Calculated properties

PET-OMAD-S (machine-learned potential) gives LaIr2GeSi (I4mm) an elastic stiffness c44 of 97.46 GPa, a VRH Poisson's ratio of 0.241, an isotropic aggregate VP of 4.819 km/s, an aggregate shear-wave velocity VS of 2.815 km/s and a Debye temperature from elastic constants of 356.4 K. PET-OMat-S (machine-learned potential) gives MnAgZn (P4/nmm) an elastic stiffness c44 of 58.50 GPa, a VRH Poisson's ratio of 0.321, an isotropic aggregate VP of 4.333 km/s, an aggregate shear-wave velocity VS of 2.226 km/s and a Debye temperature from elastic constants of 302.9 K. PET-OMAD-S (machine-learned potential) predicts that Ti3RhPt2 (P4/mmm) has an elastic stiffness c44 of 73.80 GPa, a VRH Poisson's ratio of 0.347, an isotropic aggregate VP of 4.822 km/s, an aggregate shear-wave velocity VS of 2.331 km/s and a Debye temperature from elastic constants of 317.7 K. MACE-MPA-0+D3(BJ) (machine-learned potential) gives Sb4TeSe3Br4 (P3m1) an elastic stiffness c44 of 9.13 GPa, a highest Gamma-point phonon wavenumber of the calculated cell of 196.4 cm⁻¹, a ΔH_mix relative to SbTeBr (P3m1) and SbSeBr (P3m1) of 3.750 meV/atom and a VRH Poisson's ratio of 0.297. PET-OMat-S (machine-learned potential) predicts that Ca2MgIn6 (P-3m1) has an elastic stiffness c44 of 10.96 GPa, a VRH Poisson's ratio of 0.360, an isotropic aggregate VP of 3.091 km/s, an aggregate shear-wave velocity VS of 1.447 km/s and a Debye temperature from elastic constants of 161.0 K. SevenNet-0 (machine-learned potential) gives LaRh2CoGa4 (R-3m) an elastic stiffness c44 of 27.85 GPa, a VRH Poisson's ratio of 0.379, an isotropic aggregate VP of 4.200 km/s, an aggregate shear-wave velocity VS of 1.851 km/s and a Debye temperature from elastic constants of 241.8 K. PET-OMat-S (machine-learned potential) predicts that Sr3As2 (P-3m1) (remark: doubtful: it relaxed to a cell whose proportions differ from the given one's by over 8%) has an elastic stiffness c44 of 26.18 GPa, a VRH Poisson's ratio of 0.295, an isotropic aggregate VP of 3.343 km/s, an aggregate shear-wave velocity VS of 1.804 km/s and a Debye temperature from elastic constants of 184.5 K. PET-OMat-S (machine-learned potential) gives Ti2TaRu6Al3 (P-3m1) an elastic stiffness c44 of 93.48 GPa, a VRH Poisson's ratio of 0.305, an isotropic aggregate VP of 6.034 km/s, an aggregate shear-wave velocity VS of 3.197 km/s and a Debye temperature from elastic constants of 437.7 K. SevenNet-0 (machine-learned potential) predicts that PtPdNi2 (R-3m) has an elastic stiffness c44 of 51.21 GPa, a VRH Poisson's ratio of 0.364, an isotropic aggregate VP of 4.721 km/s, an aggregate shear-wave velocity VS of 2.182 km/s and a Debye temperature from elastic constants of 307.8 K. PBEsol gives In3GaAsSb3 (R3m) an elastic stiffness c44 of 20.86 GPa, a VRH Poisson's ratio of 0.291, an empirically estimated Vickers hardness of 3.446 GPa, an isotropic aggregate VP of 3.707 km/s, an aggregate shear-wave velocity VS of 2.013 km/s and a Debye temperature from elastic constants of 211.7 K. SevenNet-0 (machine-learned potential) gives TiNb2N3 (P-6m2) an elastic stiffness c44 of 114.6 GPa, a VRH Poisson's ratio of 0.314, an isotropic aggregate VP of 8.519 km/s, an aggregate shear-wave velocity VS of 4.438 km/s and a Debye temperature from elastic constants of 669.5 K. MACE-MPA-0 (machine-learned potential) predicts that Sc2ZrIn (I4/mmm) has an elastic stiffness c44 of 38.63 GPa, a VRH Poisson's ratio of 0.263, an isotropic aggregate VP of 4.528 km/s, an aggregate shear-wave velocity VS of 2.570 km/s and a Debye temperature from elastic constants of 300.2 K.